Simulation summary

crystal & space group & method & reflectance dip wavelength [nm] & dip reflectance [%] \\
\hline
La$_2$InF$_2$ & I4/mmm, no. 139 & r2SCAN & 670 & 30 \\
NbV$_2$Ru & P4/mmm, no. 123 & r2SCAN & 420 & 57 \\
Y2RuF2 & I4/mmm & r2SCAN & 420 & 29 \\
Y$_3$Zn$_2$In$_4$ & C2/m, no. 12 & r2SCAN & 600 & 49 \\
Hf$_6$Sn$_2$As & P$\bar{6}$2m, no. 189 & r2SCAN & 400 & 40 \\
La6As2Se3S & C2/m & r2SCAN+rVV10 & 680 & 7 \\
PdSn$_4$As$_2$ & C2/m, no. 12 & r2SCAN+rVV10 & 490 & 51 \\
La$_2$Se$_5$ & Cmcm, no. 63 & r2SCAN+rVV10 & 460 & 18 \\
FeCo & P4mm, no. 99 & r2SCAN & 520 & 49 \\
ScHfPd$_2$ & P4/mmm, no. 123 & r2SCAN & 430 & 19 \\
Ti2V2Ir & I4/mmm & r2SCAN & 400 & 50 \\
ZnGa$_2$AlAs$_4$ & I$\bar{4}$2m, no. 121 & r2SCAN & 720 & 11 \\
Y$_2$Ni$_4$SnGe$_3$ & P$\bar{4}$m2, no. 115 & r2SCAN & 420 & 37 \\
ZrTaRu$_2$ & P4/mmm, no. 123 & r2SCAN & 720 & 46 \\
Hf$_4$ZnC$_2$Sb & P$\bar{6}$m2, no. 187 & r2SCAN & 410 & 36 \\
Y6As2TeSe3 & C2/m & r2SCAN+rVV10 & 580 & 9 \\
MnPd$_2$Cu & Fm$\bar{3}$m, no. 225 & r2SCAN & 440 & 47 \\
CaMg$_2$Au$_2$Ga$_2$ & R$\bar{3}$m, no. 166 & r2SCAN & 510 & 40 \\
A15 vanadium-gallium & - & r2SCAN & 670 & 54 \\
LaScPt$_2$Zn & I$\bar{4}$m2, no. 119 & r2SCAN & 480 & 32 \\
SrRh$_6$SiSb$_3$ & P$\bar{6}$m2, no. 187 & r2SCAN & 560 & 49 \\
LaMg$_5$ & P6/mmm, no. 191 & r2SCAN & 460 & 58 \\
La$_3$PS$_2$ & Immm, no. 71 & r2SCAN+rVV10 & 640 & 6 \\
Mg2BiN & R-3m & r2SCAN & 550 & 23 \\
MgNi4Al8 & I4/mmm & r2SCAN & 610 & 51 \\
BaSr2Mg2In2 & R-3m & r2SCAN & 460 & 46 \\
LiSrPd & P4/nmm, no. 129 & r2SCAN & 560 & 43 \\
MgCuZn & Imma, no. 74 & r2SCAN & 460 & 61 \\
SrInSi & P63/mmc & r2SCAN & 460 & 43 \\
Sc$_3$ZrRu$_2$ & P4/mmm, no. 123 & r2SCAN & 400 & 43 \\
SrNiIn$_3$ & I4mm, no. 107 & r2SCAN & 530 & 48 \\
Mg$_2$AuZn$_6$ & C2/m, no. 12 & r2SCAN & 520 & 66 \\